Simulation summary

Compound, Symmetry, Case, expt., Theory, Remark, Result
WTiMo2Se8, Imm2, "neutral vacancy on the selenium sublattice (site 4 of 4), periodic cell with 24 atoms", -, GFN1-xTB (tight binding), -, density of states within about 0.4 eV of the Fermi level 0.464 states/eV per atom
LiLa2TaO6, R-3, "(11-20) facet, thickness t = 5.7 Å", -, DFT (PBEsol), -, electron affinity 2.18 eV
La3Ni2Ge2, Immm, "(010) facet, thickness t = 8.6 Å", -, HISS, -, work function 2.66 eV
monoclinic Nb6C5, -, "cadmium incorporated on the niobium sublattice (site 2 of 2), substitution level 1/18", -, HSE06 hybrid DFT, -, substitution energy 4.86 eV
In5Ga3Te2Se6, P3m1, "As substituting for Te (next to 3 In), 1 in 6", -, r²SCAN+D3(BJ), -, lattice constant a 3.986 Å; lattice constant c 33.33 Å; mean distance from the doped site to its 3 nearest neighbours 2.586 Å; change in volume per atom -1.344 %
BaPdInGa, R3m, -, -, optB88-vdW, doubtful: it includes the strain energy of another functional's geometry, formation energy -0.58 eV/atom
VRh, P4/mmm, "niobium incorporated on the rhodium sublattice, substitution level 1/16", -, DFT (PBEsol), -, density of states within about 0.4 eV of the Fermi level 1.020 states/eV per atom
Ti2WNi, Fm-3m, "neutral titanium on the nickel site, 32-atom supercell, elemental reference states", -, r²SCAN+rVV10, -, formation energy 0.80 eV
La2FeZnC, P4/mmm, "nickel incorporated on the zinc sublattice, substitution level 1/6", -, r2SCAN meta-GGA, "doubtful: the cells may be in different spin or electronic states, so their differences needn't come from the stated change", substitution energy -0.57 eV
Ti3Sn, Pm-3m, -, -, optB88-vdW, -, density of states within about 0.4 eV of the Fermi level 1.513 states/eV per atom
Cu2ZnIn2S5, P1, "Si substituting for In (site 1 of 2), 1 in 8", -, PET-OMat-S (machine-learned potential), -, substitution energy 0.70 eV
Heusler MnFe2Al, -, -, -, SCAN+rVV10, not the ground state; doubtful: the result may owe much to the strain of another method's geometry, density of states within about 0.4 eV of the Fermi level 1.158 states/eV per atom; spin polarisation near the Fermi level -9.29 %; largest spin moment on one atom 1.913 μB
Pt3Ag5, P4/mmm, -, -, r2SCAN meta-GGA, -, lattice constant a 2.815 Å; lattice constant c 16.57 Å
Zr2TiNb2N5, I4mm, "oxygen incorporated on the nitrogen sublattice (next to 2 Nb and 4 Zr), substitution level 1/25", -, r2SCAN meta-GGA, -, lattice constant a 3.163 Å; lattice constant c 22.23 Å; mean distance from the doped site to its 6 nearest neighbours 2.322 Å; change in volume per atom 0.416 %
Sc5Al3N8, P-4, "neutral vacancy on the scandium sublattice (site 2 of 4), periodic cell with 32 atoms", -, HSE06 hybrid DFT, -, net spin moment of the cell 1 μB; largest spin moment on one atom 0.175 μB
IrPtSi4, Fddd, "Ga substituting for Si, 1 in 16", -, BEEF-vdW, -, density of states within about 0.4 eV of the Fermi level 0.249 states/eV per atom
Y2Pd6PS7, R3, far pair, -, DFT (PBEsol), -, density of states within about 0.4 eV of the Fermi level 0.257 states/eV per atom
B2 PdAl, Pm-3m, "lithium incorporated on the aluminum sublattice, substitution level 1/16", -, PET-OMat-S (machine-learned potential), -, substitution energy 0.02 eV
Zr5N2, P-1, "hafnium incorporated on the zirconium sublattice (site 2 of 3), substitution level 1/20", -, r2SCAN meta-GGA, -, lattice constant a 5.520 Å; lattice constant b 6.240 Å; lattice constant c 7.754 Å; mean distance from the doped site to its 2 nearest neighbours 2.226 Å; change in volume per atom -0.223 %
K3NbSe2Te2, Fmm2, "(110) facet, thickness t = 20.2 Å", -, r2SCAN meta-GGA, -, surface energy 0.20 J/m2
TeSe, P2_12_12_1, "(010) facet, thickness t = 9.9 Å", "bulk Se0.5Te0.5 (alloy, P3121): optical gap = 0.75 eV (approximate, nominal composition, optical absorption)", HSE06 hybrid DFT, -, calculated band gap 0.00 eV
W2Al5, P4/mbm, "(100) facet, thickness t = 4.6 Å", -, WC, doubtful: it includes the strain energy of another functional's geometry, surface energy 2.09 J/m2
V4InGaC2, P-6m2, "(11-20) facet, thickness t = 4.4 Å", -, DFT (PBEsol), -, work function 4.23 eV
MoReS3Te, Pm, "2D sheet, 3-layer slab", -, rVV10, doubtful, work function 4.03 eV
Ba2TaAs3, Cmcm, -, -, PET-OMAD-S (machine-learned potential), doubtful: it relaxed to a cell whose proportions differ from the given one's by over 8%, lowest optical phonon at the zone centre (negative if imaginary) 51.55 cm⁻¹
La2Cu2O5, Pbam, "(010) facet, thickness t = 20.8 Å", -, r2SCAN meta-GGA, -, mean distance to the nearest neighbour 2.027 Å; distance between the film's outermost nuclei 19.98 Å; shortest distance between two atoms 1.894 Å
Y3Ru2Al9, Immm, "neutral vacancy on the aluminum sublattice (10-fold site), periodic cell with 42 atoms", -, HSE06 hybrid DFT, -, density of states within about 0.4 eV of the Fermi level 0.367 states/eV per atom
Sn5Ge2Si5, P1, "gallium incorporated on the tin sublattice (site 1 of 5), substitution level 1/10", -, DFT-LDA, -, calculated gap between filled and empty levels 0.000 eV
Ru4Pt, P6_3/mmc, "(10-10) facet, thickness t = 9.4 Å", -, r²SCAN+rVV10+SOC, -, work function 5.04 eV
2H-NbSe2, -, "germanium incorporated on the selenium sublattice, substitution level 1/16", -, MS0, doubtful: it includes the strain energy of another functional's geometry, substitution energy 2.52 eV
Ba3FeBi2O9, P-3m1, "neutral native oxygen interstitial, 30-atom supercell, elemental reference states", -, r2SCAN meta-GGA, -, formation energy 1.26 eV
YHf2N3, P-3m1, "(11-20) facet, thickness t = 8.1 Å", -, HSE06 hybrid DFT, -, calculated band gap 0.00 eV